{"compound": "amorphous InGaZnO4", "system": "O atom (bonded to 1 In and 3 Ga; 2.81 Å from the defect) at an O vacancy (charge 0; the missing O was bonded to 1 In, 1 Ga and 1 Zn; nearest metals Ga at 1.8 Å, In at 2.1 Å, Zn at 2.4 Å, Ga at 2.8 Å and Ga at 3.2 Å)", "method": "r2SCAN meta-GGA", "remark": "not checked against measurements; a learned potential made the glass; it may ionize in a larger cell; with the core hole its sign may differ", "O 1s BE shift (initial state only) vs. mean O BE of the defect-free film [eV]": 0.21, "defect-induced initial-state shift in the O 1s binding energy of the same atom [eV]": 0.01}